Simulation summary

We ran rev-vdW-DF2 on Rh(CH2CHCHCH2)Cp adsorbed on Rh(111) precovered with 7.6 CO per nm² (1.57 nm² cell) and found that its total net Bader charge summed over the adsorbate atoms is 0.66 e, its ΔΦ_ads is -1.08 eV and its highest adsorbate normal-mode frequency (harmonic approximation) is 3173 cm^-1. We ran r²SCAN on the F_O defect in a-In-Zn-O (In/Zn = 2/1) (remark: a learned potential made the glass; not checked against measurements; the sites that gave a value needn't be typical; some of the neutral vacancies are shallow in r2SCAN, and may ionise in a larger cell) and found that its standard deviation over sites of the Fermi level, counted upwards from the conduction band minimum, at which the ion takes two electrons and parts into a neutral O vacancy and a distant ion (charge +1) is 0.25 eV. When a defect pair of a substitutional B impurity at the C site and a C vacancy in 3C-silicon carbide (F4̄3m, No. 216) (3C polytype, charge 0, spin 1/2, about Cs symmetry, nucleus: C with 4 Si at 1.87 to 1.88 Å, 1.87 Å from the atom with the most spin, mean of 2 alike) is calculated with r²SCAN on HSE06 geometries, the Voronoi spin population of the atom is 0.034 electrons. When N on O's site with added H near the interface of amorphous Al2O3 on amorphous InGaZnO4 (6.5 Å into the amorphous InGaZnO4 from interface 1) is calculated with HSE (remark: one site in one model; shallow levels aren't counted; the passivant doesn't stay bonded at the defect; includes a wider rearrangement of the stack; a more oxidized form may be more stable; its depth differs with its charge), the stable charge state at the VBM of amorphous InGaZnO₄ is 6 e and the thermodynamically stable charge state for EF at the a-InGaZnO₄ CBM is 0.00 e. We ran dielectric-dependent r²SCAN hybrid on r²SCAN geometries on nickel on the gallium site at the undissociated basal-plane screw dislocation in hexagonal gallium(III) nitride (GaN) (P6₃mc, No. 186) (Burgers vector 1/3⟨11-20⟩, line along ⟨11-20⟩, core structure: shuffle set, in the middle of a six-membered ring, one defect per 12.7 Å of line) (remark: the same calculation in r2SCAN missed its lab check in Si) and found that its binding energy to the dislocation (positive = attractive) for a mid-gap Fermi level, charge state -1 at the core and 0 in the bulk is 0.93 eV. We ran transition-state theory on rev-vdW-DF2//r²SCAN+rVV10 on the etch step (*Ge)SiI3 + H2O(g) → *GeH + SiI3(OH)(g) (H2O breaking the last Si-Ge back bond) on hydrogen-terminated germanium (111) with one Ge-H bond per top-layer atom (1.25 nm² cell) (remark: r2SCAN+rVV10 missed its lab check on barriers) and found that its log₁₀ of the barrier-crossing rate (s⁻¹ per free site) from the gas phase at 25 °C and 1 Torr is -20.9, its log₁₀ of the barrier-crossing rate (s⁻¹ per free site) from the gas phase at 250 °C and 1 Torr is -11.0, its log₁₀ of the barrier-crossing rate (s⁻¹ per free site) from the gas phase at 600 °C and 1 Torr is -5.6, its base-10 logarithm of the first-order rate constant in s⁻¹ for reaction of the adsorbed reactant at 25 °C is -15.3 and its base-10 logarithm of the first-order rate constant in s⁻¹ for reaction of the adsorbed reactant at 250 °C is -4.4. We ran r²SCAN+rVV10 on the reaction Si-O + CH3OH → Si-OCH3 + H-O of one molecule with one Si-O bond in borophosphosilicate glass (BPSG) with 3 B and 2 P atoms per 14 Si atoms (Si₂₈B₆P₄O₇₅ cell) (at one 1.64 Å bond picked for a low product, with the attacked Si bonded to 4 O, and the leaving O to 1 P and 1 Si at an angle of 137° to the bond, in the product) (remark: the glass is a bond-switching model) and found that its Si(attacked)–O(leaving) distance is 3.65 Å, its interatomic distance from the attacked Si center to the O of the reacting molecule is 1.63 Å, its distance between the attacking molecule's oxygen and the transferring hydrogen is 1.53 Å and its distance of the transferred hydrogen atom from the leaving oxygen atom is 1.00 Å. When polar orthorhombic (Pca21) Hf0.5Zr0.5O2 with Sc on 6.25% of the cation sites and P on 6.25% of the cation sites (stress-free, one quasi-random Hf14Zr14Sc2P2O64 cell, single domain, axis 1 the long one and 3 along the polarization as counted from fluorite) is calculated with GGA-PBEsol (remark: not checked against measurements; linear only in small strains), the C11 is 328 GPa, the C22 is 335 GPa, the C33 is 331 GPa, the C23 is 130 GPa, the C13 is 108 GPa and the C12 is 135 GPa. When the (0001) surface of VSi2 (P6222) (C40 structure, 19.0 Å slab, relaxed in the 1×1 cell, cut between atomic planes 2.11 Å apart, with V and Si outermost on both sides) is calculated with r²SCAN (remark: r2SCAN probably overstates the clean faces' magnetism), the WF is 4.04 eV. Measurements on VSi2 (P6222) find a work function of 3.2 eV (298 K). We ran LAK on r²SCAN geometries on an H atom (of a hydroxyl; nearest O at 0.971 and 2.42 Å; its O has Ga at 1.87 Å (which has 4 O), In at 2.25 Å (6 O)) at interstitial H (charge +1; as a hydroxyl; nearest metals Ga at 2.3 Å, In at 2.8 Å, Ga at 3.0 Å, Zn at 3.1 Å and Ga at 3.2 Å) in amorphous 1:4:1 indium-gallium-zinc oxide (remark: such values missed their lab check, which had only other elements; a learned potential made the glass; includes a lasting rearrangement of the glass) and found that its ²H C_Q is 0.284 MHz and its EFG asymmetry parameter η is 0.11. We ran PBEsol ΔSCF on r²SCAN geometries on Si on Al's site next to a vacancy of Al in zinc-blende AlAs (F-43m) (charge -2, atom: As with 3 Al at 2.40 to 2.41 Å, 2.2 Å from the defect) (remark: such values missed their lab check; one k-point can split like atoms by about 0.3 eV) and found that its change in arsenic 3d binding energy from its perfect-crystal value is -1.37 eV. We ran GGA-PBEsol on wurtzite GaN with Zn on 8.33% of the cation sites and Zr on 8.33% of the cation sites ((0001) film at +2% biaxial strain, one quasi-random Ga40Zn4Zr4N48 cell) (remark: not checked against measurements) and found that its stiffened longitudinal acoustic velocity along c is 7.13 km s⁻¹.